At the r²SCAN level, an O atom (bonded to 2 Ga and 1 Zn; 2.76 Å from the defect) at an O vacancy (charge 0; the missing O was bonded to 1 Ga and 3 Zn; nearest metals Ga at 1.6 Å, Zn at 1.8 Å, Zn at 1.8 Å, Zn at 3.1 Å and Ga at 3.4 Å) in a-InGaZnO$_{4}$ model prepared by cooling at 3 K/ps (remark: not checked against measurements; a learned potential made the glass; with the core hole its sign may differ) shows an initial-state O 1s binding-energy shift (relative to its element's mean in the defect-free film) of 0.18 eV and an initial-state O 1s binding-energy shift (relative to the same atom without the defect) of 0.14 eV.